Computed values

Al₃N₂P (space group P3m1, no. 156), +3% [0001]/[11-20] shear strain by DFT (LDA) → mean density of states in a window of roughly ±0.4 eV centred on EF 0.056 states/eV per atom
Mn₂Pt₃Cu (space group P4/mmm, no. 123) by DFT-PBEsol → mean density of states in a window of roughly ±0.4 eV centred on EF 0.675 states/eV per atom, modulus of rigidity (Hill average) 94.93 GPa, Hill-averaged Young's modulus 246.2 GPa, highest Γ-point phonon frequency of the simulation cell 265.5 cm⁻¹, maximum spin magnetic moment on a single atom 3.439 Bohr magnetons, Poisson's ratio νH in the Hill approximation 0.297
Sr₄ZnAu (space group P4/mmm, no. 123) by AM05 → mean density of states in a window of roughly ±0.4 eV centred on EF 1.133 states/eV per atom
AlB2-type NbB2 (space group P6/mmm) by HISS → mean density of states in a window of roughly ±0.4 eV centred on EF 0.276 states/eV per atom
Sn2Pb9Si (space group P3m1) by DFT-r2SCAN → mean density of states in a window of roughly ±0.4 eV centred on EF 0.227 states/eV per atom, modulus of rigidity (Hill average) 13.04 GPa, Hill-averaged Young's modulus 34.58 GPa, C11 52.64 GPa, C12 25.41 GPa, C13 21.10 GPa
IrPtAg₂Cu₆ (space group Pm, no. 6) by r²SCAN+rVV10 → mean density of states in a window of roughly ±0.4 eV centred on EF 0.398 states/eV per atom
CoMn (space group P4/mmm) by r²SCAN+rVV10 → mean density of states in a window of roughly ±0.4 eV centred on EF 1.004 states/eV per atom, spin polarisation in the vicinity of the Fermi level -67.95 %, maximum spin magnetic moment on a single atom 3.610 Bohr magnetons
Sr₈RuIr₃ (space group Pm-3m, no. 221) by DFT-PBEsol → mean density of states in a window of roughly ±0.4 eV centred on EF 0.724 states/eV per atom